Computed values

r²SCAN+rVV10 on rescaled r²SCAN geometries gives interstitial H in RuAl (Pm-3m) (under 1 bar of H2, if no compound forms) (remark: not checked against measurements) a log₁₀ solubility of H (H/host atomic ratio) at 100 °C of -7.8, a log₁₀ solubility of H (H/host atomic ratio) at 400 °C of -5.6 and a log₁₀ solubility of H (H/host atomic ratio) at 800 °C of -4.6. r²SCAN+rVV10 gives layered hexagonal phase of GaN with a boron cation fraction of 4.17%, constrained to stay flat (+1% biaxial strain relative to the wurtzite phase's (0001) plane, one Ga46B2N48 SQS cell) (remark: not checked against measurements) a cell length a of 3.182 Å and a c lattice parameter of 5.041 Å. HSE06 on r²SCAN+rVV10 geometries predicts that polar orthorhombic (Pca21) HfO2 with Ti on 6.25% of the cation sites (clamped to the polar phase's (001) plane at -3% biaxial strain, in its own lowest orientation, one quasi-random Hf30Ti2O64 cell) (remark: not checked against measurements) has a calculated Eg (counting any defect levels) of 4.69 eV. DFT-HSE06 gives V_O defect in amorphous In-Ga-Zn oxide, In/Ga/Zn = 2/1/3 (averaged over 4 sites whose O site has 3 In and 1 Zn neighbours, Fermi energy at the CBM, μ taken from ½O2) (remark: a learned potential made the glass; not checked against measurements; some of its traps are shallow in r2SCAN, and may ionise in a larger cell) an E_f (q = 0) of 3.45 eV. r²SCAN+rVV10 predicts that one Zn atom on free-standing monolayer h-BN with a four-atom hole (one N and its three neighbours) whose 6 rim atoms each carry one H (remark: not checked against measurements) has a through-plane migration barrier across the sheet from the landing site of 1.57 eV. DFT-HSE06 gives monoclinic (P21/c) ZrO2 with Gd on 6.25% of the cation sites, Ti on 3.12% of the cation sites and compensating vacancies on 1.56% of the O sites (stress-free, one quasi-random Zr29Gd2TiO63 cell) (remark: not checked against measurements) an average high-frequency dielectric constant ε∞ of 4.47. PBE0-D3(BJ) predicts that the gas-phase reaction GaMe3(NMe3) → GaMe3 + NMe3 has an interatomic distance from gallium to the nitrogen atom of the leaving ligand in the reactant of 2.201 Å, an overall Wiberg-Mayer bond order between the leaving ligand and the rest of the complex of 0.37, an inverse compliance constant of the breaking bond of 68 N/m, a total Bader charge of the departing ligand in the reactant complex of 0.10 e and an electronic dissociation energy to frozen fragments of 112 kJ/mol. RPA@PBEsol//r²SCAN+rVV10 predicts that H2S adsorbed on bare bixbyite In2O3(111) (coverage 0.56 per nm², intact) (remark: at best metastable, as a reacted form is lower in r2SCAN+rVV10) has an E_slab+ads − E_slab − E_ads,free of -0.51 eV.